Relaxed structures from a DFT study of Zn on Al's site at the Al core of the 30° Shockley partial in AlAs (F-43m)

They can include metastable forms and reference structures, such as a clean host or a free molecule. Learned potentials proposed many of the starting structures, and made any amorphous part.

The defect in the dipole's cell (Al287As288Zn, charge +3), relaxed in r2SCAN:
576
Lattice="21.4726 -19.6914 0.9582 20.3661 19.6914 -0.876 0 0 16.0645" pbc="T T T"
As 12.512 9.408 -0.367
Al 14.846 10.222 -0.258
Al 28.767 10.236 -0.312
As 17.216 6.141 -0.196
As 24.184 6.135 -0.154
Al 19.537 6.953 -0.161
Al 26.485 6.966 -0.207
As 19.51 9.411 -0.188
As 26.462 9.414 -0.227
Al 21.829 10.225 -0.18
As 14.87 12.695 -0.25
As 21.831 12.683 -0.159
Al 17.206 13.505 -0.175
Al 24.146 13.5 -0.184
As 21.942 2.855 -0.064
Al 17.285 3.686 -0.122
Al 24.24 3.682 -0.081
As 17.265 15.973 -0.106
As 24.167 15.957 -0.118
Al 19.605 16.805 -0.072
As 12.996 -0.461 0.13
As 19.773 -0.414 0.07
As 26.728 -0.428 0.112
Al 15.242 0.415 0.05
Al 22.079 0.402 0.069
Al 28.992 0.452 0.064
As 17.595 -3.685 0.206
As 24.583 -3.698 0.225
Al 19.905 -2.869 0.181
Al 13.017 -2.923 0.279
Al 26.901 -2.887 0.268
As 29.335 -6.972 0.402
As 31.68 -3.632 0.409
Al 10.744 -6.304 0.458
Al 31.662 -6.131 0.496
As 10.779 -3.895 0.465
As 8.403 -7.017 0.588
Al 6.101 -2.903 0.7
Al 34.042 -2.9 0.754
As 6.145 -0.431 0.837
Al 3.907 0.442 0.935
As 34.296 -0.417 1.012
As 41.244 -0.419 1.025
Al 38.948 0.423 1.061
As 4.236 2.883 1.19
Al 6.598 3.679 1.265
Al 34.6 3.79 1.405
As 6.653 6.14 1.373
Al 32.241 0.671 1.538
As 34.595 6.221 1.481
As 32.273 3.048 1.648
Al 8.999 6.919 1.56
Al 11.344 10.239 1.62
As 9.594 -0.615 1.75
As 11.441 2.815 1.667
As 13.706 6.133 1.717
Al 29.944 7.025 1.678
As 29.94 9.461 1.686
Al 13.764 3.674 1.793
As 27.656 6.164 1.799
Al 16.036 6.95 1.796
As 16.019 9.413 1.762
As 22.989 9.408 1.827
Al 18.347 10.226 1.816
Al 25.3 10.226 1.789
As 18.362 12.689 1.835
As 25.296 12.678 1.809
As 18.459 2.861 1.91
As 25.409 2.859 1.937
Al 20.772 3.679 1.931
Al 27.685 3.717 1.86
As 20.705 6.135 1.858
Al 23.017 6.953 1.851
Al 20.687 13.507 1.857
As 20.736 15.969 1.928
Al 23.059 16.803 1.916
Al 21.085 -15.981 2.139
As 16.314 -0.414 2.113
As 23.261 -0.424 2.093
As 30.199 -0.412 2.14
Al 11.786 0.401 2.056
Al 18.617 0.41 2.077
Al 25.553 0.409 2.092
As 18.758 -16.812 2.163
As 21.146 -13.523 2.229
Al 23.473 -12.707 2.246
As 21.083 -3.691 2.197
Al 16.442 -2.869 2.216
Al 23.396 -2.88 2.213
Al 16.547 -12.669 2.281
As 16.536 -10.223 2.319
As 23.493 -10.246 2.282
Al 18.853 -9.412 2.278
Al 25.821 -9.438 2.332
As 18.825 -6.958 2.268
As 25.815 -6.972 2.312
Al 14.184 -6.158 2.346
Al 21.142 -6.147 2.258
As 14.143 -3.703 2.307
As 28.112 -3.691 2.31
Al 28.143 -6.165 2.387
Al 9.563 -3.015 2.389
Al 30.443 -2.887 2.368
As 30.493 -10.292 2.479
Al 11.894 -9.436 2.456
As 11.881 -6.995 2.491
As 32.835 -6.966 2.531
Al 7.239 -6.206 2.607
Al 35.177 -6.18 2.707
As 7.252 -3.757 2.658
Al 7.495 0.412 2.727
As 35.227 -3.699 2.77
Al 37.586 -2.895 2.864
As 2.831 -0.424 2.949
As 37.759 -0.425 3.047
Al 0.544 0.422 2.989
Al 35.503 0.476 3.058
As 7.819 2.819 3.26
As 35.678 2.91 3.394
Al 33.444 7.012 3.517
Al 10.189 3.582 3.609
As 10.181 6.067 3.597
Al 31.083 3.809 3.681
As 31.121 6.232 3.668
Al 12.51 6.926 3.703
As 12.512 9.405 3.651
Al 28.773 10.254 3.705
As 14.945 2.855 3.842
As 17.21 6.133 3.821
Al 26.487 6.974 3.809
As 19.511 9.41 3.828
As 26.468 9.423 3.79
Al 14.845 10.222 3.758
Al 21.831 10.228 3.836
As 14.867 12.695 3.767
Al 17.203 13.502 3.842
Al 24.16 13.511 3.831
As 28.846 2.897 3.882
Al 17.274 3.675 3.898
Al 24.244 3.687 3.936
As 24.187 6.14 3.863
Al 19.533 6.95 3.857
As 21.842 12.69 3.857
As 17.256 15.97 3.911
As 24.213 15.975 3.897
Al 19.593 16.8 3.944
As 21.948 2.858 3.952
As 22.222 -16.811 4.14
As 19.805 -0.418 4.083
As 26.737 -0.429 4.124
Al 15.088 0.408 4.087
Al 22.099 0.406 4.085
Al 28.996 0.465 4.109
Al 17.638 -15.964 4.187
Al 24.557 -15.985 4.162
Al 19.999 -12.692 4.245
As 17.612 -3.694 4.221
As 24.584 -3.697 4.241
Al 19.917 -2.873 4.197
As 12.75 -0.429 4.192
As 17.676 -13.51 4.276
As 24.626 -13.526 4.257
Al 26.961 -12.719 4.329
As 20.006 -10.235 4.283
Al 15.38 -9.419 4.34
Al 22.329 -9.424 4.286
As 15.356 -6.97 4.337
As 22.311 -6.964 4.274
Al 24.634 -6.159 4.306
Al 17.666 -6.148 4.279
Al 12.959 -2.881 4.3
Al 26.903 -2.89 4.288
As 26.992 -10.252 4.353
As 13.07 -10.248 4.429
As 29.335 -6.968 4.419
As 31.685 -3.632 4.432
Al 29.326 -9.451 4.464
Al 10.688 -6.141 4.482
Al 31.664 -6.136 4.513
As 10.645 -3.655 4.495
As 8.394 -6.99 4.605
Al 6.173 -2.901 4.711
Al 34.049 -2.906 4.775
As 6.428 -0.436 4.806
Al 4.088 0.411 4.923
As 34.299 -0.418 5.036
As 41.202 -0.425 5.046
Al 38.922 0.428 5.082
As 4.264 2.867 5.197
Al 6.615 3.669 5.264
Al 34.604 3.799 5.44
As 6.662 6.134 5.377
As 34.596 6.227 5.511
Al 32.258 0.669 5.619
Al 9.004 6.92 5.569
Al 11.345 10.24 5.636
As 11.398 2.785 5.708
As 32.279 3.048 5.681
As 13.695 6.115 5.738
Al 29.946 7.016 5.692
As 29.941 9.453 5.694
Al 13.741 3.649 5.819
As 27.655 6.163 5.815
Al 16.028 6.941 5.813
As 16.016 9.406 5.777
As 22.987 9.406 5.843
Al 18.344 10.223 5.831
Al 25.298 10.222 5.806
As 18.362 12.687 5.849
As 25.29 12.673 5.83
As 18.463 2.861 5.923
Al 20.774 3.68 5.945
Al 27.681 3.718 5.89
As 20.705 6.135 5.873
Al 23.016 6.953 5.867
Al 20.687 13.507 5.87
As 20.74 15.97 5.936
Al 23.063 16.808 5.918
As 25.408 2.858 5.955
As 16.331 -0.421 6.066
As 23.266 -0.423 6.114
Al 18.626 0.409 6.062
Al 25.56 0.408 6.113
As 18.752 -16.809 6.181
Al 21.08 -15.977 6.157
As 21.142 -13.52 6.246
As 21.085 -3.69 6.219
Al 16.441 -2.875 6.215
Al 23.399 -2.88 6.232
As 30.203 -0.413 6.165
Al 16.55 -12.667 6.302
Al 23.468 -12.7 6.263
As 16.536 -10.221 6.342
As 23.492 -10.24 6.298
Al 18.854 -9.411 6.297
As 18.826 -6.957 6.29
As 25.816 -6.97 6.329
Al 14.187 -6.165 6.345
Al 21.143 -6.147 6.278
As 14.143 -3.712 6.284
As 28.113 -3.691 6.329
Al 11.66 0.387 6.274
Al 11.895 -9.445 6.436
Al 25.821 -9.436 6.351
As 11.883 -7.004 6.435
Al 28.144 -6.166 6.406
Al 30.443 -2.892 6.393
As 30.495 -10.291 6.493
As 32.835 -6.964 6.55
Al 7.233 -6.215 6.637
Al 9.536 -3.012 6.628
Al 35.177 -6.179 6.726
As 7.23 -3.772 6.713
As 35.227 -3.699 6.792
Al 37.587 -2.895 6.884
As 2.856 -0.416 6.897
Al 7.366 0.436 6.949
Al 0.561 0.423 6.963
As 37.758 -0.426 7.074
Al 35.503 0.476 7.099
As 9.54 -0.607 7.252
As 7.78 2.855 7.296
As 35.68 2.908 7.419
Al 33.438 7.036 7.542
Al 10.166 3.601 7.638
As 10.173 6.08 7.615
Al 31.085 3.813 7.72
As 31.121 6.238 7.687
Al 12.507 6.93 7.72
As 12.512 9.408 7.667
Al 28.766 10.236 7.718
As 17.215 6.141 7.836
Al 26.483 6.965 7.829
As 19.51 9.411 7.844
As 26.461 9.413 7.806
Al 14.846 10.222 7.773
As 14.871 12.694 7.782
Al 24.145 13.5 7.848
As 14.968 2.856 7.855
As 28.849 2.897 7.903
Al 17.285 3.686 7.91
As 24.182 6.135 7.879
Al 19.537 6.953 7.872
Al 21.829 10.225 7.853
As 21.831 12.683 7.874
Al 17.207 13.505 7.857
As 17.267 15.972 7.927
As 24.167 15.958 7.915
As 21.942 2.855 7.968
Al 24.241 3.682 7.955
Al 19.607 16.805 7.959
As 22.228 -16.812 8.149
As 19.773 -0.414 8.102
As 26.743 -0.428 8.142
Al 15.241 0.415 8.082
Al 22.08 0.402 8.102
Al 29.002 0.465 8.145
Al 17.64 -15.964 8.21
Al 24.565 -15.987 8.167
As 17.595 -3.686 8.238
Al 19.905 -2.869 8.213
As 12.996 -0.462 8.162
As 17.678 -13.511 8.296
As 24.629 -13.528 8.264
Al 20 -12.692 8.264
Al 26.967 -12.728 8.339
As 20.008 -10.236 8.3
Al 22.33 -9.424 8.305
As 22.314 -6.965 8.291
Al 24.636 -6.158 8.324
Al 17.656 -6.141 8.296
As 24.587 -3.696 8.258
Al 13.017 -2.923 8.311
Al 26.907 -2.888 8.31
As 26.994 -10.259 8.367
As 13.052 -10.213 8.447
Al 15.372 -9.409 8.358
As 15.342 -6.958 8.356
As 29.335 -6.97 8.437
Al 29.327 -9.454 8.48
Al 10.743 -6.305 8.489
Al 31.664 -6.136 8.533
As 10.779 -3.896 8.496
As 31.685 -3.632 8.454
As 8.402 -7.017 8.619
Al 6.101 -2.902 8.732
Al 34.048 -2.901 8.799
As 6.145 -0.431 8.87
Al 3.907 0.442 8.967
As 34.293 -0.417 9.063
As 41.25 -0.42 9.052
Al 38.958 0.426 9.096
As 4.236 2.883 9.222
Al 6.598 3.679 9.297
As 6.653 6.14 9.405
Al 34.601 3.794 9.467
As 34.596 6.225 9.523
Al 8.999 6.919 9.592
Al 32.266 0.671 9.7
As 11.441 2.815 9.699
As 32.277 3.052 9.715
As 13.706 6.134 9.75
Al 29.943 7.025 9.712
As 29.94 9.461 9.712
Al 11.343 10.24 9.654
As 9.594 -0.615 9.783
Al 13.764 3.674 9.825
As 27.656 6.16 9.831
Al 16.036 6.951 9.829
As 16.019 9.414 9.794
Al 18.346 10.226 9.848
Al 25.3 10.226 9.822
As 25.296 12.678 9.841
As 18.459 2.861 9.942
Al 27.687 3.713 9.918
As 20.705 6.135 9.89
Al 23.017 6.953 9.885
As 22.989 9.408 9.859
As 18.361 12.69 9.867
Al 20.686 13.508 9.89
Al 23.058 16.803 9.948
As 25.41 2.858 9.97
Al 20.772 3.679 9.963
As 20.736 15.969 9.96
As 16.314 -0.414 10.145
As 23.266 -0.424 10.121
Al 11.785 0.401 10.088
Al 18.617 0.41 10.109
Al 25.56 0.407 10.129
As 18.759 -16.81 10.199
Al 21.086 -15.98 10.172
As 21.084 -3.69 10.229
Al 16.442 -2.869 10.248
Al 23.397 -2.879 10.246
As 30.198 -0.411 10.194
As 21.146 -13.522 10.262
Al 16.548 -12.667 10.319
Al 23.474 -12.707 10.278
As 23.494 -10.245 10.314
Al 18.854 -9.411 10.311
As 18.826 -6.957 10.3
As 25.816 -6.971 10.345
Al 21.142 -6.147 10.291
As 14.143 -3.703 10.339
As 28.114 -3.69 10.348
As 16.536 -10.221 10.352
Al 25.822 -9.438 10.365
Al 14.184 -6.158 10.378
Al 28.143 -6.164 10.424
Al 9.562 -3.015 10.421
Al 30.446 -2.886 10.42
As 30.493 -10.292 10.512
Al 11.894 -9.436 10.489
As 11.881 -6.995 10.522
As 32.835 -6.965 10.568
Al 7.238 -6.206 10.638
Al 35.178 -6.179 10.74
As 7.252 -3.757 10.69
As 35.23 -3.705 10.806
Al 7.495 0.411 10.76
Al 37.586 -2.892 10.896
As 2.832 -0.424 10.981
Al 0.545 0.422 11.021
As 37.776 -0.425 11.072
Al 35.515 0.461 11.136
As 7.818 2.819 11.292
As 35.68 2.906 11.443
Al 10.189 3.582 11.641
As 10.181 6.067 11.63
Al 33.44 7.018 11.559
As 31.116 6.246 11.698
Al 12.51 6.927 11.736
As 12.511 9.405 11.683
Al 28.774 10.255 11.734
Al 31.093 3.822 11.767
Al 26.489 6.973 11.843
As 26.468 9.423 11.821
Al 14.844 10.222 11.791
As 14.866 12.694 11.8
As 14.945 2.855 11.874
As 28.856 2.886 11.92
Al 17.274 3.675 11.93
As 17.21 6.134 11.853
As 24.188 6.139 11.894
Al 19.533 6.951 11.889
As 19.511 9.411 11.861
Al 21.831 10.229 11.869
As 21.842 12.69 11.889
Al 17.201 13.504 11.874
Al 24.16 13.512 11.863
As 17.255 15.97 11.944
As 24.213 15.975 11.929
As 21.948 2.858 11.983
Al 24.246 3.686 11.97
Al 19.591 16.8 11.977
As 19.806 -0.418 12.114
Al 15.088 0.408 12.119
Al 22.101 0.406 12.115
As 22.222 -16.811 12.173
Al 17.632 -15.964 12.226
Al 24.557 -15.985 12.194
Al 19.918 -2.872 12.229
As 12.75 -0.428 12.224
As 26.738 -0.426 12.155
Al 29.012 0.448 12.199
As 17.679 -13.51 12.311
As 24.626 -13.526 12.289
Al 19.999 -12.692 12.278
As 20.006 -10.235 12.316
Al 22.329 -9.424 12.319
As 22.31 -6.964 12.306
Al 24.633 -6.16 12.339
Al 17.667 -6.146 12.311
As 17.612 -3.692 12.252
As 24.582 -3.697 12.273
Al 12.959 -2.881 12.331
Al 26.9 -2.885 12.326
Al 26.961 -12.719 12.361
As 26.992 -10.253 12.385
Al 15.381 -9.415 12.374
As 15.357 -6.967 12.369
As 13.071 -10.241 12.461
Al 29.327 -9.449 12.496
As 29.337 -6.968 12.453
Al 10.688 -6.14 12.514
Al 31.664 -6.122 12.547
As 10.645 -3.654 12.526
As 31.694 -3.624 12.475
As 8.394 -6.989 12.636
Al 6.172 -2.901 12.744
Al 34.063 -2.865 12.807
As 6.426 -0.436 12.838
Al 4.085 0.411 12.957
As 34.287 -0.414 13.052
As 41.206 -0.426 13.078
Al 38.925 0.423 13.117
As 4.264 2.866 13.229
Al 6.615 3.669 13.297
As 6.661 6.133 13.409
Al 34.569 3.807 13.48
As 34.604 6.237 13.545
Zn 32.255 0.674 13.644
Al 9.003 6.92 13.602
As 11.398 2.785 13.74
As 32.282 3.044 13.714
Al 29.946 7.026 13.724
As 29.94 9.462 13.726
Al 11.344 10.242 13.668
As 13.695 6.115 13.77
As 27.657 6.162 13.846
Al 16.028 6.941 13.845
As 16.015 9.407 13.81
Al 25.299 10.222 13.837
Al 13.741 3.649 13.851
Al 27.687 3.714 13.92
As 20.706 6.134 13.905
Al 23.018 6.952 13.899
As 22.988 9.406 13.875
Al 18.344 10.223 13.864
As 18.361 12.688 13.881
As 25.291 12.673 13.862
Al 20.687 13.508 13.902
As 18.463 2.861 13.955
As 25.41 2.858 13.987
Al 20.774 3.68 13.976
As 20.738 15.97 13.969
Al 23.062 16.808 13.951
As 16.331 -0.42 14.098
As 23.261 -0.423 14.146
Al 18.627 0.41 14.093
Al 25.556 0.406 14.142
As 18.754 -16.813 14.214
Al 21.078 -15.979 14.189
Al 16.442 -2.874 14.247
As 30.218 -0.41 14.211
As 21.142 -13.522 14.278
Al 16.551 -12.661 14.335
Al 23.468 -12.702 14.296
As 23.49 -10.243 14.33
Al 18.856 -9.408 14.33
As 18.827 -6.955 14.323
Al 21.143 -6.146 14.31
As 14.144 -3.71 14.316
As 21.084 -3.69 14.251
Al 23.397 -2.879 14.263
Al 11.661 0.388 14.306
As 16.539 -10.215 14.374
Al 25.819 -9.439 14.383
As 25.812 -6.975 14.361
Al 14.188 -6.163 14.377
Al 28.138 -6.168 14.437
As 28.107 -3.7 14.359
Al 30.424 -2.855 14.416
As 30.494 -10.291 14.525
Al 11.894 -9.44 14.469
As 11.884 -7 14.467
As 32.835 -6.964 14.58
Al 7.234 -6.216 14.669
As 7.231 -3.772 14.745
Al 9.537 -3.011 14.66
Al 35.176 -6.176 14.758
As 35.228 -3.701 14.821
Al 37.583 -2.89 14.917
As 2.854 -0.416 14.931
Al 0.558 0.422 14.998
Al 7.366 0.436 14.981
As 37.757 -0.424 15.108
Al 35.487 0.456 15.074
As 9.54 -0.607 15.283
As 7.78 2.854 15.328
As 35.68 2.894 15.437
As 10.173 6.08 15.647
Al 33.434 7.042 15.566
Al 10.166 3.601 15.67
Al 31.097 3.826 15.7
As 31.116 6.252 15.723
Al 12.507 6.93 15.752
As 14.968 2.857 15.887
As 28.858 2.896 15.93
As 22.228 -16.813 16.182
Al 17.63 -15.969 16.237
Al 24.564 -15.988 16.199
As 17.679 -13.514 16.326
As 24.629 -13.529 16.297
Al 19.998 -12.694 16.296
As 20.008 -10.238 16.332
Al 22.329 -9.425 16.337
As 22.312 -6.966 16.323
Al 17.657 -6.14 16.328
Al 26.966 -12.729 16.371
As 26.993 -10.26 16.399
Al 15.372 -9.406 16.39
As 15.342 -6.955 16.389
Al 24.634 -6.159 16.355
As 13.053 -10.208 16.48
Al 29.327 -9.454 16.511
